Computed values

formula, space group, theory, result, observed
SrNiCu, P-3m1, GGA-PBEsol, crystallographic density Dx 5.16 g/cm^3; energy above the convex hull of competing phases 153 meV atom⁻¹; DOS at EF 0.80 per eV per atom, -
Heusler Ir2MnAl, Fm-3m, r²SCAN, crystallographic density Dx 14.12 g/cm^3; energy above the convex hull of competing phases 18 meV atom⁻¹; cohesive energy per atom 6.01 eV/atom; DOS at EF 0.44 per eV per atom, -
V2(OH)2C, C2/m, r2SCAN+D4, crystallographic density Dx 4.33 g/cm^3, -
Gd2S3-type scandia, -, r²SCAN, crystallographic density Dx 4.44 g/cm^3; energy above the convex hull of competing phases 151 meV atom⁻¹; cohesive energy per atom 7.02 eV/atom, "Sc2O3 (Ia-3): cohesive energy 7.07 eV per atom (heats of formation); Sc2O3 (body-centred cubic, Ia-3): density 3.864 g/cm³"
CaTa2N2, R-3m, r²SCAN, crystallographic density Dx 10.65 g/cm^3; energy above the convex hull of competing phases -18 meV atom⁻¹; cohesive energy per atom 6.74 eV/atom; DOS at EF 0.17 per eV per atom, -
PtRhSe2Cl2, P2_1/m, rev-vdW-DF2, crystallographic density Dx 6.74 g/cm^3; energy above the convex hull of competing phases 37 meV atom⁻¹; DOS at EF 0.18 per eV per atom, -
CsBaHfTaO6, Cmcm, r²SCAN, crystallographic density Dx 7.73 g/cm^3; energy above the convex hull of competing phases 42 meV atom⁻¹; cohesive energy per atom 6.62 eV/atom, -
LiIr2Ge, Fm-3m, r²SCAN, crystallographic density Dx 15.10 g/cm^3; energy above the convex hull of competing phases -46 meV atom⁻¹; cohesive energy per atom 5.34 eV/atom; DOS at EF 0.21 per eV per atom, -